Relaxed structures from a DFT study of interstitial H near the interface of pseudomorphic Si on Si0.75Ge0.25(001)

They can include metastable forms and reference structures, such as a clean host or a free molecule. Learned potentials proposed many of the starting structures, and made any amorphous part.

A periodic cell (Ge30HSi210, net moment 1 μB), relaxed in r2SCAN:
241
Lattice="12.287 0 0 0 12.287 0 0 0 32.6992" pbc="T T T"
Si 7.985 0.611 0.685
Si 11.669 1.877 0.69
Si 3.064 3.067 0.71
Si 6.741 4.333 0.689
Ge 10.44 5.534 0.711
Si 1.846 6.752 0.709
Si 5.52 8.004 0.707
Ge 9.205 9.226 0.713
Ge 0.633 10.411 0.691
Si 4.307 11.678 0.715
Si 6.161 6.171 2.046
Ge 0.011 0.033 2.075
Si 3.691 1.234 2.069
Ge 7.376 2.474 2.071
Si 11.071 3.676 2.09
Si 2.428 4.902 2.052
Si 9.84 7.383 2.108
Si 1.24 8.565 2.098
Si 4.901 9.835 2.078
Si 8.547 11.088 2.074
Si 1.877 0.625 3.445
Si 5.518 1.824 3.438
Si 9.248 3.073 3.449
Si 0.607 4.322 3.439
Ge 4.287 5.556 3.419
Si 7.984 6.782 3.417
Si 3.066 9.228 3.446
Si 6.731 10.459 3.441
Si 11.686 7.976 3.455
Ge 10.396 11.688 3.47
Si 6.143 0.016 4.805
Ge 1.22 2.466 4.84
Ge 4.914 3.668 4.846
Ge 8.611 4.934 4.822
Si 0.002 6.141 4.827
Si 3.642 7.395 4.811
Si 7.362 8.606 4.76
Si 11.063 9.812 4.788
Si 2.484 11.086 4.791
Si 9.813 1.275 4.852
Si 7.963 0.675 6.166
Si 11.639 1.855 6.23
Si 3.058 3.087 6.244
Si 6.769 4.303 6.221
Si 10.475 5.526 6.214
Si 1.836 6.753 6.185
Ge 5.527 7.968 6.162
Ge 9.217 9.176 6.163
Ge 0.609 10.482 6.167
Si 4.297 11.737 6.155
Si 1.191 8.595 7.509
Ge 4.923 9.891 7.54
Ge 8.628 11.113 7.538
Si 12.283 0.039 7.591
Si 3.689 1.246 7.573
Si 7.372 2.477 7.572
Si 11.058 3.695 7.592
Si 2.451 4.93 7.577
Si 6.135 6.12 7.572
Si 9.808 7.325 7.573
Si 1.845 0.649 8.93
Si 5.527 1.888 8.922
Si 9.21 3.067 8.943
Si 0.619 4.314 8.947
Si 4.306 5.505 8.928
Si 7.971 6.714 8.917
Ge 11.658 7.995 8.947
Ge 2.998 9.266 8.899
Si 6.781 10.501 8.902
Si 10.471 11.691 8.963
Ge 7.422 8.644 10.242
Ge 6.175 0.044 10.307
Si 9.823 1.226 10.304
Si 1.26 2.485 10.296
Si 4.907 3.69 10.32
Si 8.57 4.897 10.295
Si 0.026 6.138 10.322
Ge 3.628 7.365 10.277
Si 11.049 9.858 10.344
Si 2.39 11.103 10.305
Si 5.445 8.264 11.484
Si 8.037 0.604 11.713
Ge 11.698 1.813 11.675
Si 3.066 3.102 11.687
Si 6.778 4.216 11.673
Ge 10.424 5.549 11.668
Si 1.823 6.75 11.725
Si 9.224 9.236 11.711
Si 0.608 10.446 11.694
Ge 4.243 11.745 11.677
H 5.872 7.039 12.394
Si 1.243 8.612 13.043
Si 3.635 1.284 13.074
Si 7.406 2.429 13.056
Ge 11.063 3.683 13.103
Si 2.466 4.921 13.066
Si 9.791 7.392 13.057
Ge 4.896 9.89 13.11
Si 8.618 11.054 13.075
Si 0.01 12.249 13.083
Si 6.278 5.741 13.362
Si 1.844 0.578 14.431
Ge 5.529 1.836 14.443
Si 0.658 4.292 14.437
Ge 11.661 8.01 14.424
Si 10.454 11.654 14.432
Si 9.184 3.089 14.456
Si 4.268 5.476 14.502
Si 8.042 6.738 14.503
Si 3.044 9.186 14.458
Si 6.8 10.445 14.459
Ge 9.816 1.221 15.817
Ge 1.244 2.434 15.827
Si 8.624 4.904 15.85
Ge 0.025 6.12 15.836
Si 3.698 7.363 15.812
Si 7.378 8.595 15.81
Si 11.049 9.852 15.827
Si 2.456 11.038 15.804
Si 6.142 12.252 15.828
Si 4.911 3.675 15.863
Si 7.956 0.592 17.198
Si 11.67 1.835 17.213
Si 3.098 3.05 17.224
Si 6.765 4.301 17.182
Si 10.449 5.497 17.218
Si 1.886 6.756 17.202
Si 5.538 7.98 17.166
Si 9.217 9.207 17.173
Si 0.616 10.443 17.171
Si 4.293 11.648 17.169
Si 3.693 1.197 18.547
Si 7.369 2.452 18.536
Si 2.472 4.904 18.55
Si 6.149 6.141 18.533
Si 9.835 7.365 18.532
Si 1.238 8.601 18.53
Si 4.915 9.815 18.527
Si 8.596 11.041 18.538
Si 0.004 12.273 18.541
Si 11.069 3.669 18.565
Si 1.847 0.598 19.893
Si 5.533 1.831 19.892
Si 9.213 3.058 19.894
Si 0.627 4.293 19.899
Si 4.312 5.524 19.893
Si 7.991 6.755 19.884
Si 11.679 7.98 19.879
Si 3.076 9.21 19.886
Si 6.755 10.43 19.886
Si 10.443 11.659 19.885
Si 9.831 1.216 21.24
Si 1.238 2.447 21.243
Si 4.92 3.677 21.24
Si 8.601 4.909 21.235
Si 0.004 6.14 21.238
Si 3.688 7.367 21.239
Si 7.373 8.593 21.24
Si 11.061 9.82 21.237
Si 2.461 11.048 21.245
Si 6.149 12.276 21.239
Si 7.99 0.603 22.591
Si 11.676 1.836 22.588
Si 3.077 3.066 22.592
Si 6.762 4.294 22.589
Si 10.445 5.525 22.586
Si 1.845 6.755 22.59
Si 5.53 7.981 22.59
Si 9.217 9.209 22.588
Si 0.615 10.437 22.591
Si 4.304 11.668 22.591
Si 3.69 1.224 23.941
Si 7.376 2.45 23.938
Si 11.06 3.682 23.937
Si 2.458 4.911 23.938
Si 6.145 6.138 23.939
Si 9.831 7.366 23.939
Si 1.229 8.596 23.942
Si 4.918 9.825 23.94
Si 8.605 11.051 23.943
Si 0.002 12.282 23.94
Si 1.844 0.614 25.289
Si 5.532 1.839 25.289
Si 9.217 3.067 25.288
Si 0.615 4.299 25.288
Si 4.301 5.526 25.288
Si 7.988 6.753 25.289
Si 11.672 7.983 25.29
Si 3.073 9.215 25.288
Si 6.759 10.439 25.291
Si 10.447 11.67 25.292
Si 9.832 1.227 26.644
Si 1.23 2.458 26.64
Si 4.916 3.683 26.637
Si 8.6 4.909 26.64
Si -0.001 6.141 26.642
Si 3.686 7.371 26.636
Si 7.375 8.597 26.639
Si 11.06 9.827 26.641
Si 2.459 11.059 26.638
Si 6.144 12.284 26.64
Si 7.984 0.614 27.991
Si 11.675 1.847 27.993
Si 3.074 3.074 27.989
Si 6.755 4.297 27.99
Si 10.441 5.525 27.99
Si 1.844 6.76 27.988
Si 5.53 7.983 27.984
Si 9.216 9.216 27.991
Si 0.618 10.445 27.988
Si 4.299 11.674 27.991
Si 0.005 0.002 29.339
Si 3.686 1.233 29.343
Si 7.367 2.455 29.343
Si 11.058 3.688 29.348
Si 2.46 4.919 29.337
Si 6.136 6.141 29.337
Si 9.825 7.369 29.336
Si 1.233 8.605 29.338
Si 4.918 9.826 29.333
Si 8.601 11.061 29.342
Si 1.845 0.617 30.694
Si 5.524 1.847 30.701
Si 9.208 3.071 30.692
Si 0.621 4.307 30.69
Si 4.296 5.534 30.697
Si 7.976 6.761 30.683
Si 11.672 7.985 30.677
Si 3.082 9.213 30.689
Si 6.753 10.448 30.688
Si 10.447 11.682 30.686
Si 6.141 0 32.047
Si 9.832 1.233 32.048
Si 1.23 2.464 32.043
Si 8.574 4.915 32.027
Si 0.02 6.159 32.034
Si 7.343 8.597 32.032
Si 11.055 9.829 32.011
Si 2.495 11.065 32.03
Si 4.902 3.691 32.053
Si 3.684 7.375 32.056

A periodic cell (Ge30HSi210, charge -1), relaxed in r2SCAN:
241
Lattice="12.287 0 0 0 12.287 0 0 0 32.6992" pbc="T T T"
Si 7.986 0.606 0.692
Si 11.669 1.873 0.696
Si 3.064 3.063 0.714
Si 6.74 4.329 0.693
Ge 10.438 5.529 0.718
Si 1.845 6.75 0.712
Si 5.519 8.001 0.71
Ge 9.204 9.222 0.718
Ge 0.633 10.408 0.695
Si 4.307 11.674 0.719
Ge 0.01 0.028 2.083
Si 3.691 1.229 2.075
Ge 7.375 2.468 2.077
Si 11.069 3.67 2.099
Si 2.429 4.899 2.056
Si 6.162 6.168 2.05
Si 9.839 7.38 2.115
Si 1.241 8.563 2.103
Si 4.902 9.832 2.083
Si 8.55 11.082 2.084
Si 5.518 1.817 3.448
Si 0.607 4.319 3.444
Ge 4.288 5.551 3.424
Si 7.982 6.777 3.425
Si 6.732 10.452 3.45
Si 1.878 0.618 3.453
Si 9.244 3.064 3.46
Si 11.686 7.974 3.461
Si 3.067 9.224 3.453
Ge 10.4 11.679 3.484
Si 6.142 0.007 4.819
Ge 1.219 2.461 4.843
Ge 8.609 4.927 4.832
Si 0.004 6.14 4.831
Si 3.648 7.39 4.818
Si 7.362 8.6 4.772
Si 11.072 9.804 4.808
Si 2.486 11.08 4.802
Si 9.805 1.262 4.867
Ge 4.913 3.663 4.854
Si 7.959 0.653 6.193
Si 11.636 1.852 6.233
Si 6.766 4.297 6.233
Si 10.477 5.525 6.217
Si 1.841 6.748 6.189
Ge 5.529 7.963 6.178
Ge 9.218 9.172 6.176
Ge 0.623 10.467 6.191
Si 4.298 11.726 6.171
Si 3.056 3.079 6.25
Si 1.225 8.58 7.539
Si 12.279 0.037 7.594
Si 3.689 1.242 7.58
Si 7.368 2.468 7.583
Si 11.058 3.695 7.593
Si 2.45 4.924 7.58
Si 6.135 6.113 7.588
Si 9.812 7.322 7.581
Ge 4.923 9.882 7.564
Ge 8.615 11.087 7.577
Si 1.841 0.643 8.93
Si 5.526 1.873 8.938
Si 9.211 3.075 8.943
Si 4.295 5.499 8.937
Si 7.974 6.723 8.929
Ge 11.67 7.992 8.946
Si 0.617 4.311 8.951
Ge 3.034 9.225 8.955
Si 6.771 10.456 8.952
Si 10.474 11.687 8.972
Ge 6.173 0.029 10.327
Si 9.826 1.238 10.297
Si 1.264 2.481 10.3
Si 4.912 3.687 10.324
Si 8.561 4.899 10.301
Si 0.022 6.137 10.327
Ge 7.38 8.596 10.323
Si 11.053 9.848 10.343
Si 2.389 11.096 10.3
Ge 3.711 7.336 10.357
Si 8.035 0.662 11.712
Ge 11.698 1.817 11.676
Si 3.072 3.095 11.693
Si 6.743 4.31 11.694
Ge 10.413 5.57 11.674
Si 1.826 6.744 11.717
Si 5.556 7.976 11.749
Si 9.221 9.257 11.711
Si 0.61 10.441 11.692
Ge 4.23 11.715 11.683
Si 1.229 8.602 13.044
Si 8.662 11.117 13.043
Si 3.655 1.274 13.075
Si 7.383 2.486 13.053
Ge 11.054 3.694 13.099
Si 2.465 4.921 13.07
Si 6.148 6.135 13.088
Si 9.767 7.414 13.067
Ge 4.835 9.825 13.08
Si 0.025 12.251 13.083
H 7.285 8.891 13.26
Si 6.877 10.182 14.251
Si 1.857 0.582 14.427
Si 0.651 4.298 14.433
Si 4.304 5.522 14.438
Ge 11.646 8.011 14.416
Si 10.469 11.677 14.429
Ge 5.547 1.804 14.456
Si 9.18 3.087 14.453
Si 7.974 6.76 14.454
Si 3.008 9.197 14.468
Si 6.185 12.13 15.726
Ge 9.804 1.223 15.821
Ge 1.24 2.438 15.817
Si 4.924 3.697 15.81
Si 8.594 4.919 15.804
Ge 0.016 6.128 15.83
Si 3.693 7.365 15.803
Si 11.042 9.859 15.822
Si 2.455 11.05 15.815
Si 7.393 8.56 15.864
Si 4.33 11.662 17.129
Si 7.918 0.574 17.161
Si 11.662 1.844 17.205
Si 3.111 3.072 17.185
Si 6.761 4.3 17.166
Si 10.42 5.509 17.185
Si 1.883 6.761 17.193
Si 5.529 7.983 17.178
Si 9.22 9.213 17.192
Si 0.607 10.455 17.167
Si 3.703 1.204 18.507
Si 7.366 2.44 18.508
Si 11.052 3.685 18.544
Si 2.47 4.907 18.536
Si 6.14 6.136 18.524
Si 9.838 7.366 18.53
Si 1.234 8.608 18.522
Si 4.907 9.832 18.515
Si 8.592 11.057 18.53
Si 12.283 12.285 18.537
Si 1.852 0.613 19.869
Si 5.531 1.833 19.872
Si 9.202 3.06 19.875
Si 0.618 4.299 19.881
Si 4.308 5.52 19.888
Si 7.985 6.755 19.874
Si 11.682 7.979 19.877
Si 3.073 9.219 19.877
Si 6.752 10.434 19.875
Si 10.437 11.669 19.88
Si 9.826 1.224 21.232
Si 1.231 2.451 21.227
Si 4.916 3.673 21.231
Si 8.598 4.909 21.225
Si 0.007 6.141 21.233
Si 3.687 7.371 21.228
Si 7.369 8.595 21.229
Si 11.058 9.824 21.226
Si 2.458 11.059 21.229
Si 6.144 12.28 21.227
Si 7.985 0.607 22.582
Si 11.672 1.841 22.578
Si 3.071 3.067 22.581
Si 6.758 4.294 22.581
Si 10.443 5.525 22.576
Si 1.847 6.757 22.584
Si 5.528 7.982 22.582
Si 9.214 9.21 22.579
Si 0.613 10.443 22.578
Si 4.301 11.671 22.581
Si 3.685 1.226 23.933
Si 7.373 2.451 23.933
Si 11.058 3.684 23.931
Si 2.458 4.912 23.933
Si 6.142 6.138 23.932
Si 9.829 7.367 23.931
Si 1.228 8.601 23.932
Si 4.915 9.827 23.932
Si 8.601 11.053 23.934
Si 12.285 12.286 23.932
Si 1.841 0.614 25.284
Si 5.528 1.84 25.283
Si 9.215 3.067 25.283
Si 0.613 4.3 25.284
Si 4.3 5.526 25.284
Si 7.987 6.753 25.283
Si 11.671 7.985 25.283
Si 3.071 9.216 25.283
Si 6.757 10.44 25.284
Si 10.443 11.671 25.286
Si 9.829 1.228 26.64
Si 1.228 2.458 26.637
Si 4.914 3.683 26.635
Si 8.598 4.909 26.636
Si 12.285 6.143 26.637
Si 3.684 7.371 26.632
Si 7.373 8.597 26.634
Si 11.058 9.828 26.637
Si 2.457 11.059 26.635
Si 6.141 12.284 26.636
Si 7.982 0.613 27.988
Si 11.673 1.845 27.991
Si 3.072 3.073 27.988
Si 6.754 4.296 27.989
Si 10.44 5.524 27.987
Si 1.843 6.76 27.985
Si 5.528 7.982 27.981
Si 9.214 9.215 27.988
Si 0.615 10.444 27.986
Si 4.297 11.673 27.989
Si 0.004 0.001 29.338
Si 3.685 1.232 29.343
Si 7.366 2.453 29.343
Si 11.057 3.687 29.347
Si 2.458 4.918 29.337
Si 6.135 6.14 29.337
Si 9.823 7.368 29.335
Si 1.231 8.603 29.338
Si 4.916 9.825 29.332
Si 8.599 11.06 29.341
Si 1.844 0.616 30.695
Si 5.524 1.844 30.702
Si 9.208 3.068 30.693
Si 0.62 4.305 30.692
Si 4.294 5.532 30.698
Si 7.974 6.759 30.684
Si 11.669 7.982 30.679
Si 3.08 9.211 30.689
Si 6.752 10.445 30.689
Si 10.446 11.68 30.687
Si 1.229 2.461 32.047
Si 8.573 4.912 32.03
Si 0.018 6.155 32.038
Si 7.342 8.595 32.034
Si 11.054 9.826 32.014
Si 2.494 11.063 32.033
Si 9.831 1.23 32.051
Si 4.901 3.689 32.055
Si 3.683 7.373 32.058
Si 6.141 12.284 32.05

A periodic cell (Ge30HSi210, charge +1), relaxed in HSE06:
241
Lattice="12.287 0 0 0 12.287 0 0 0 32.6992" pbc="T T T"
Si 7.99 0.6 0.678
Si 11.673 1.869 0.683
Si 3.067 3.056 0.702
Si 6.742 4.324 0.681
Ge 10.441 5.523 0.706
Si 1.848 6.742 0.699
Si 5.521 7.996 0.697
Ge 9.207 9.216 0.705
Ge 0.638 10.4 0.681
Si 4.312 11.668 0.705
Si 2.429 4.891 2.04
Si 6.165 6.163 2.035
Ge 0.017 0.022 2.067
Si 3.697 1.221 2.059
Ge 7.38 2.462 2.063
Si 11.073 3.663 2.087
Si 9.844 7.374 2.103
Si 1.243 8.552 2.088
Si 4.904 9.824 2.067
Si 8.551 11.076 2.068
Si 1.888 0.609 3.435
Si 5.522 1.806 3.431
Si 9.252 3.051 3.447
Si 0.61 4.312 3.431
Ge 4.29 5.543 3.407
Si 7.987 6.769 3.407
Si 11.692 7.962 3.449
Si 3.07 9.212 3.434
Si 6.734 10.443 3.43
Ge 10.405 11.67 3.467
Si 7.366 8.591 4.749
Ge 1.229 2.451 4.825
Ge 4.915 3.653 4.837
Ge 8.617 4.919 4.814
Si 0.008 6.13 4.82
Si 3.644 7.38 4.801
Si 11.079 9.793 4.79
Si 2.491 11.065 4.78
Si 6.146 12.282 4.798
Si 9.815 1.25 4.855
Si 4.301 11.709 6.144
Si 7.964 0.636 6.169
Si 11.652 1.83 6.215
Si 3.062 3.072 6.239
Si 6.774 4.283 6.211
Si 10.483 5.51 6.205
Si 1.841 6.739 6.179
Ge 5.531 7.951 6.152
Ge 9.222 9.158 6.154
Ge 0.63 10.457 6.176
Si 3.68 1.216 7.548
Si 1.221 8.57 7.528
Ge 4.928 9.867 7.542
Si 0.004 0.023 7.588
Si 7.376 2.452 7.553
Si 11.083 3.674 7.567
Si 2.452 4.918 7.57
Si 6.14 6.099 7.56
Si 9.817 7.31 7.564
Ge 8.624 11.072 7.557
Si 1.852 0.631 8.928
Si 5.528 1.83 8.883
Si 9.239 3.023 8.899
Si 0.624 4.301 8.943
Si 4.307 5.498 8.917
Si 7.972 6.706 8.901
Ge 11.664 7.985 8.942
Ge 3.034 9.227 8.936
Si 6.776 10.441 8.932
Si 10.48 11.672 8.959
Si 8.635 4.877 10.223
Ge 6.175 0.011 10.307
Si 9.836 1.21 10.296
Si 1.267 2.473 10.29
Si 4.862 3.632 10.254
Si 0.025 6.129 10.316
Ge 3.678 7.328 10.34
Ge 7.4 8.579 10.308
Si 11.061 9.849 10.343
Si 2.394 11.085 10.306
Si 6.852 3.983 11.444
Si 8.045 0.586 11.7
Ge 11.705 1.805 11.672
Si 3.066 3.083 11.696
Ge 10.425 5.55 11.676
Si 1.815 6.743 11.725
Si 5.521 8.027 11.695
Si 9.232 9.242 11.706
Si 0.612 10.44 11.698
Ge 4.249 11.708 11.683
H 6.48 5.19 12.418
Si 1.245 8.611 13.048
Si 3.634 1.258 13.074
Si 7.419 2.394 13.071
Ge 11.069 3.683 13.098
Si 2.46 4.92 13.064
Si 9.792 7.41 13.057
Ge 4.907 9.849 13.124
Si 8.62 11.052 13.083
Si 0.011 12.244 13.087
Si 6.045 6.438 13.318
Si 1.838 0.582 14.438
Ge 5.513 1.852 14.444
Si 0.656 4.3 14.444
Ge 11.66 8.025 14.432
Si 10.452 11.668 14.436
Si 9.189 3.11 14.454
Si 4.233 5.542 14.509
Si 8.026 6.818 14.511
Si 3.032 9.203 14.476
Si 6.795 10.471 14.473
Ge 9.806 1.236 15.823
Ge 1.241 2.443 15.831
Si 4.924 3.72 15.845
Si 8.584 4.932 15.828
Ge 0.016 6.134 15.84
Si 11.046 9.871 15.838
Si 2.448 11.055 15.818
Si 6.139 12.277 15.841
Si 3.663 7.399 15.856
Si 7.382 8.65 15.855
Si 7.951 0.612 17.211
Si 11.662 1.853 17.219
Si 3.102 3.087 17.205
Si 6.757 4.324 17.193
Si 10.419 5.523 17.198
Si 1.859 6.776 17.233
Si 5.529 8.005 17.184
Si 9.225 9.24 17.203
Si 0.608 10.463 17.182
Si 4.288 11.67 17.175
Si 12.283 0.007 18.549
Si 3.695 1.23 18.538
Si 7.364 2.471 18.543
Si 6.141 6.164 18.542
Si 9.827 7.381 18.539
Si 1.222 8.626 18.549
Si 4.908 9.841 18.541
Si 11.047 3.694 18.556
Si 2.466 4.92 18.558
Si 8.593 11.069 18.558
Si 1.845 0.625 19.888
Si 5.528 1.85 19.896
Si 9.206 3.077 19.899
Si 0.612 4.31 19.894
Si 4.305 5.54 19.901
Si 7.984 6.772 19.893
Si 11.668 7.995 19.892
Si 3.068 9.229 19.896
Si 6.75 10.449 19.898
Si 10.441 11.681 19.9
Si 6.143 0.008 21.246
Si 9.825 1.235 21.248
Si 1.226 2.465 21.241
Si 4.915 3.693 21.246
Si 8.596 4.924 21.242
Si -0.001 6.153 21.242
Si 3.683 7.384 21.244
Si 7.367 8.608 21.247
Si 11.052 9.835 21.245
Si 2.457 11.072 21.244
Si 7.985 0.617 22.596
Si 11.671 1.85 22.591
Si 3.068 3.08 22.59
Si 6.757 4.306 22.594
Si 10.442 5.535 22.589
Si 1.841 6.766 22.592
Si 5.526 7.993 22.595
Si 9.211 9.221 22.595
Si 0.612 10.452 22.59
Si 4.299 11.682 22.593
Si 12.284 0.006 23.941
Si 3.683 1.237 23.94
Si 7.372 2.461 23.942
Si 11.057 3.693 23.94
Si 2.455 4.922 23.94
Si 6.141 6.148 23.942
Si 9.828 7.376 23.941
Si 1.226 8.609 23.94
Si 4.913 9.837 23.941
Si 8.599 11.063 23.946
Si 1.841 0.621 25.288
Si 5.527 1.847 25.288
Si 9.215 3.074 25.29
Si 0.613 4.307 25.289
Si 4.298 5.532 25.288
Si 7.986 6.759 25.289
Si 11.671 7.991 25.289
Si 3.07 9.222 25.288
Si 6.755 10.447 25.291
Si 10.443 11.678 25.292
Si 6.14 0.003 26.638
Si 9.829 1.233 26.643
Si 1.228 2.464 26.639
Si 4.913 3.689 26.636
Si 8.598 4.914 26.639
Si 12.285 6.148 26.64
Si 3.684 7.377 26.633
Si 7.373 8.602 26.637
Si 11.058 9.833 26.639
Si 2.457 11.065 26.636
Si 7.982 0.616 27.987
Si 11.674 1.848 27.99
Si 3.073 3.075 27.986
Si 6.754 4.298 27.987
Si 10.441 5.527 27.986
Si 1.844 6.762 27.984
Si 5.529 7.984 27.98
Si 9.215 9.218 27.987
Si 0.617 10.447 27.985
Si 4.298 11.676 27.988
Si 0.006 0.003 29.334
Si 3.686 1.233 29.339
Si 7.366 2.455 29.339
Si 11.058 3.688 29.344
Si 2.459 4.92 29.333
Si 6.135 6.141 29.332
Si 9.824 7.369 29.331
Si 1.233 8.605 29.334
Si 4.918 9.826 29.327
Si 8.6 11.062 29.337
Si 1.846 0.614 30.687
Si 5.525 1.843 30.696
Si 9.209 3.067 30.686
Si 0.623 4.303 30.684
Si 4.296 5.53 30.691
Si 7.976 6.757 30.676
Si 11.672 7.98 30.67
Si 3.084 9.209 30.681
Si 6.754 10.444 30.68
Si 10.448 11.68 30.678
Si 9.834 1.228 32.041
Si 1.232 2.459 32.036
Si 4.902 3.686 32.046
Si 8.573 4.91 32.02
Si 0.021 6.153 32.026
Si 3.685 7.37 32.048
Si 7.342 8.592 32.023
Si 11.056 9.824 32.001
Si 2.5 11.06 32.021
Si 6.145 12.281 32.04
